Calculated properties

Task: estimate the HSEsol result for a 4H-Ge(0001) slab (space group No. 194) (20.0 Å film, hydrogen-capped).
Answer: computed VBM–CBM gap 0.76 eV

Task: estimate the r²SCAN result for trigonal AlBN₂ (space group No. 156).
Answer: computed VBM–CBM gap 4.79 eV

Task: estimate the PW91 result for a trigonal FeCoNi(11-20) slab (space group No. 156) (6.3 Å film).
Answer: computed VBM–CBM gap 0.00 eV

Task: estimate the GGA-PBEsol result for a cubic CdF₂(111) slab (12.5 Å film).
Answer: computed VBM–CBM gap 3.07 eV
As measured, bulk CdF2 (cubic fluorite, Fm-3m) has a band gap of 8.0 eV.